Simulation summary

Crystal; Case; Theory; Remark; IR intensity per cell with the field normal to the surface [km/mol]
α-cristobalite SiO2(101) with 4.9 single silanols per nm²; "band of the skeletal bend at C bonded to O and Ru (mixed with the skeletal bend at Ru bonded to two C and three O; the higher in wavenumber of 2 such; 2 modes per cell) at the reacting site after the step O-Ru(C5H5)(CO)2* + H2O → O-Ru(OH)(CO)2* + CpH (earlier: RuCpEt(CO)2 binds at O-H and loses Et as C2H6), 1.6 nm² cell"; rev-vdW-DF2; "not checked against measurements; the product may have lower forms"; 1.0
β-Si3N4(0001) with NH2 and NH coverages of 6.0 and 6.0 nm⁻²; "band of the free N-H stretch of hydrogen-bonded NH2 bonded to Si (the higher in wavenumber of 2 such; one mode per cell) at the reacting site before the step N-H* + N-Hf(NH2)3* → (N)2Hf(NH2)2* + NH3 (earlier: HfCl4 binds at N-H and loses Cl as HCl, then NH3 replaces the grafted group's Cl with NH2, releasing HCl (three times)), 1.5 nm² cell"; r²SCAN+rVV10; not checked against measurements; 0.3
Si(100)-(2×1):H with one H bonded to each Si of every dimer; "band of the C-C stretch of CH3 bonded to C (mixed with the rock of CH3 bonded to C; the 3rd highest in wavenumber of 3 such; 4 modes per cell) at the reacting site after the step Si-H* + Hf(NEt2)4 → Si-Hf(NEt2)3* + HNEt2, 1.2 nm² cell"; DFT-PBEsol; "not checked against measurements; the product may have lower forms"; 1.3
amorphous InGaZnO4 with a surface OH density of 6.9 nm⁻²; band of the Ga-O stretch of OH bonded to Ga (one mode per cell) at the reacting site before the step O-H* + Si2Cl6 → O-Si(SiCl3)Cl2* + HCl (SiCl3 = trichlorosilyl), 1.2 nm² cell; DFT-PBEsol; "not checked against measurements; one small patch, and a learned potential made the glass"; 19